Calculated properties

crystal; symmetry; system; method; remark; result; experiment
PtNiCu2; Cm; -; PET-OMat-S (machine-learned potential); -; K_0 179 GPa; -
FeB2 (100); Pnma; 7.2 Å film; LAK; doubtful: it includes the strain energy of another functional's geometry; E_surf 2.57 J m⁻²; -
MgSiO3; C2/m; (100) surface, 12.6 Å film; LAK; -; computed band gap 5.29 eV; bulk MgSiO3 (enstatite, Pbca): band gap = 8.8 eV (300 K, normal-incidence specular reflectance)
Ge (110); -; 4.0 Å film, hydrogen-capped; RPBE; -; EA 3.22 eV; -